Crystal; Space group; System; Functional; Remark; Atomic p spin population ρ_p (PAW sphere) [electrons]
wurtzite AlN; -; Zn–Mg complex (Zn_Al–Mg_Al), charge +1, spin 3/2, about C1 symmetry, nucleus: N with 2 Al at 1.87 Å, 1 Zn at 2.00 Å and 1 Mg at 2.04 Å, 3.31 Å from the atom with the most spin; HSE06; the ground state is unsure; 0.372
monoclinic ZrO2; P21/c; Ga on Zr's site, charge +1, spin 1, about C1 symmetry, nucleus: O with 1 Ga at 1.98 Å and 3 Zr at 2.24 to 2.41 Å, 2.86 Å from the atom with the most spin; HSE06; a lower, rearranged state exists; 0.048
orthorhombic HfO2; Pca21, no. 29; vacancy–Sr complex (Va_O–Sr_Hf), charge +1, spin 1/2, on the O site with 3 Hf at a mean 2.10 Å, about C1 symmetry, nucleus: O with 3 Hf at 2.07 to 2.81 Å, 1 O at 2.19 Å and 1 Sr at 2.67 Å, with the most spin; HSE06; "this charge is never the stable one; the electron may be partly the host's own"; 0.435
α-quartz SiO2; -; Zr–C complex (Zr_Si–C_Si), charge -1, spin 1/2, about C1 symmetry, nucleus: O with 1 C at 1.38 Å and 1 Si at 1.63 Å, 1.38 Å from the atom with the most spin; HSE06; a lower, rearranged state exists; 0.066